rock-salt LaSb (space group #225) by r2SCAN+rVV10 -> formation energy from the elements -1.52 eV atom⁻¹ [experimental value: formation enthalpy -70.8 kcal/mol, or -1.54 eV/atom (NaCl type)]
Sr4Nb5O15 (space group #12) by r²SCAN -> ρλ 21.7 10⁻¹⁶ Ω m², ρλ figure of merit along the optimum axis 20.8 10⁻¹⁶ Ω m², ρλ along the worst axis 22.7 10⁻¹⁶ Ω m², current spin polarization (I_maj − I_min)/(I_maj + I_min) 0.00 %